At the DFT-PBE level, Li3InGa (11-20) [R3m, #160] (film 9.0 angstroms in thickness) shows a density of states within about 0.2 eV of the Fermi level of 0.302 states/eV per atom.
According to DFT-PBE, MoPt2-type VNi2 (001) (film 15.0 angstroms in thickness) has a density of states within about 0.2 eV of the Fermi level of 1.085 states/eV per atom.
According to DFT-r2SCAN, CoCu2 (110) [C2/m, #12] (film 9.4 angstroms in thickness) has a density of states within about 0.2 eV of the Fermi level of 0.544 states/eV per atom, a spin polarisation near the Fermi level of -41.68 % and a largest spin moment on one atom of 2.044 μB.
According to DFT-PBEsol, MnFeNi2 [I-4m2, #119] has a density of states within about 0.2 eV of the Fermi level of 0.722 states/eV per atom, a mean Fermi velocity of 3.079 10⁵ m/s, a spin polarisation near the Fermi level of -29.02 % and a largest spin moment on one atom of 3.171 μB.
According to DFT-PBE, MnFeNi (11-20) [P3m1, #156] (film 4.9 angstroms in thickness) (remark: doubtful) has a density of states within about 0.2 eV of the Fermi level of 1.693 states/eV per atom.
At the DFT (LDA) level, AgAl3 [P2/c, #13] shows a density of states within about 0.2 eV of the Fermi level of 0.361 states/eV per atom.
At the WC level, the (100) surface of ZrCuSiP [P4/nmm] (3.6 Å film) shows a density of states within about 0.2 eV of the Fermi level of 0.402 states/eV per atom.
According to DFT-PBEsol, the (001) surface of CuSe2 [Pa-3] (12.1 Å film) has a density of states within about 0.2 eV of the Fermi level of 0.570 states/eV per atom.
According to DFT-PBEsol, PdZn (11-20) [R-3m, #166] (film 4.2 angstroms in thickness) has a density of states within about 0.2 eV of the Fermi level of 0.410 states/eV per atom.
According to DFT-PBE, C16 Zr2Fe (101) (film 10.4 angstroms in thickness) has a density of states within about 0.2 eV of the Fermi level of 1.204 states/eV per atom.
At the RPBE level, the (100) surface of VCoSi [Pnma] (5.9 Å film) (remark: doubtful) shows a density of states within about 0.2 eV of the Fermi level of 0.741 states/eV per atom.
According to DFT-PBE, the (11-20) surface of CrMoCN [P-6m2] (4.2 Å film) (remark: doubtful) has a density of states within about 0.2 eV of the Fermi level of 0.798 states/eV per atom.
According to DFT-PBEsol, PdNiGeSi (010) [Pmn21, #31] (film 10.9 angstroms in thickness) has a density of states within about 0.2 eV of the Fermi level of 0.411 states/eV per atom.
At the DFT-PBEsol level, CuPt-type PtAg (10-10) (film 6.5 angstroms in thickness) shows a density of states within about 0.2 eV of the Fermi level of 0.642 states/eV per atom.
According to DFT-PBEsol, YAuZn4 (11-20) [P6/mmm, #191] (film 4.4 angstroms in thickness) (remark: doubtful) has a density of states within about 0.2 eV of the Fermi level of 0.602 states/eV per atom.
According to DFT-PBE, LaAu2Sn (110) [Fm-3m, #225] (film 5.1 angstroms in thickness) has a density of states within about 0.2 eV of the Fermi level of 0.806 states/eV per atom.